- gaseous GeH2(py), name: dihydrido(pyridine)germanium: binary-encounter-Bethe (BEB) theory on Hartree-Fock orbitals with an ωB97M-V threshold (remark: not checked against measurements) 50 eV total electron ionisation (EI) cross-section 16.1 Å², 70 eV total electron ionisation (EI) cross-section 16.6 Å², 100 eV total electron ionisation (EI) cross-section 15.8 Å², 200 eV total electron ionisation (EI) cross-section 12.3 Å², 500 eV total electron ionisation (EI) cross-section 7.07 Å², 1000 eV total electron ionisation (EI) cross-section 4.26 Å²
- gaseous Hf(NMe2)(OH), name: (dimethylamido)(hydroxo)hafnium: binary-encounter-Bethe (BEB) theory on Hartree-Fock orbitals with an ωB97M-V threshold (remark: not checked against measurements; Hartree-Fock's electronic state may differ from DFT's) 50 eV total electron ionisation (EI) cross-section 14.2 Å², 70 eV total electron ionisation (EI) cross-section 14.7 Å², 100 eV total electron ionisation (EI) cross-section 14.2 Å², 200 eV total electron ionisation (EI) cross-section 11.2 Å², 500 eV total electron ionisation (EI) cross-section 6.57 Å², 1000 eV total electron ionisation (EI) cross-section 3.99 Å²
- gaseous Ru(CO)4(NH3), name: amminetetracarbonylruthenium: binary-encounter-Bethe (BEB) theory on Hartree-Fock orbitals with an ωB97M-V threshold (remark: not checked against measurements; Hartree-Fock's electronic state may differ from DFT's) 50 eV total electron ionisation (EI) cross-section 16.5 Å², 70 eV total electron ionisation (EI) cross-section 18.3 Å², 100 eV total electron ionisation (EI) cross-section 18.6 Å², 200 eV total electron ionisation (EI) cross-section 15.8 Å², 500 eV total electron ionisation (EI) cross-section 9.77 Å², 1000 eV total electron ionisation (EI) cross-section 6.06 Å²
- gaseous SiMe(NC4H8), name: methyl(pyrrolidino)silicon: binary-encounter-Bethe (BEB) theory on Hartree-Fock orbitals with an ωB97M-V threshold (remark: not checked against measurements) 50 eV total electron ionisation (EI) cross-section 17.5 Å², 70 eV total electron ionisation (EI) cross-section 18.3 Å², 100 eV total electron ionisation (EI) cross-section 17.7 Å², 200 eV total electron ionisation (EI) cross-section 13.8 Å², 500 eV total electron ionisation (EI) cross-section 8.01 Å², 1000 eV total electron ionisation (EI) cross-section 4.83 Å²
- gaseous Al(OH2), name: aquaaluminium: binary-encounter-Bethe (BEB) theory on Hartree-Fock orbitals with an ωB97M-V threshold (remark: not checked against measurements; a structure keeps a stray imaginary mode) 50 eV total electron ionisation (EI) cross-section 8.40 Å², 70 eV total electron ionisation (EI) cross-section 7.83 Å², 100 eV total electron ionisation (EI) cross-section 6.94 Å², 200 eV total electron ionisation (EI) cross-section 4.93 Å², 500 eV total electron ionisation (EI) cross-section 2.71 Å², 1000 eV total electron ionisation (EI) cross-section 1.60 Å²
- gaseous ZrFCl, name: chlorofluorozirconium: binary-encounter-Bethe (BEB) theory on Hartree-Fock orbitals with an ωB97M-V threshold (remark: not checked against measurements; its ionization threshold is unsure; Hartree-Fock's electronic state may differ from DFT's) 50 eV total electron ionisation (EI) cross-section 8.27 Å², 70 eV total electron ionisation (EI) cross-section 8.66 Å², 100 eV total electron ionisation (EI) cross-section 8.42 Å², 200 eV total electron ionisation (EI) cross-section 6.75 Å², 500 eV total electron ionisation (EI) cross-section 4.03 Å², 1000 eV total electron ionisation (EI) cross-section 2.46 Å²
- gaseous MoCl(NCMe)2, name: bis(acetonitrile)chloromolybdenum: binary-encounter-Bethe (BEB) theory on Hartree-Fock orbitals with an ωB97M-V threshold (remark: not checked against measurements; Hartree-Fock's electronic state may differ from DFT's) 50 eV total electron ionisation (EI) cross-section 21.0 Å², 70 eV total electron ionisation (EI) cross-section 22.0 Å², 100 eV total electron ionisation (EI) cross-section 21.2 Å², 200 eV total electron ionisation (EI) cross-section 16.8 Å², 500 eV total electron ionisation (EI) cross-section 9.85 Å², 1000 eV total electron ionisation (EI) cross-section 5.97 Å²